Crystal, Symmetry, Theory, Remark, Result
orthorhombic GaAl4NAs4, Imm2, HSE06, -, computed band gap 0.54 eV
tetragonal Sr2ZrPbO6, I4/m, TM, doubtful: it includes the strain energy of another functional's geometry, formation energy -2.63 eV per atom